Calculated properties

KVI4 (P-1) by r2SCAN+U+rVV10 => V-projected spin moment magnitude from a calculation with spin-orbit coupling 2.08 μ_B
Sr2PtSi3 (P6/mmm) by r2SCAN meta-GGA => ε2^inter(0.5 eV) 34, ε2^inter(0.75 eV) 42, ε2^inter(1 eV) 17, ε2^inter(1.25 eV) 9.3, ε2^inter(1.5 eV) 8.2, ε2^inter(2 eV) 7.6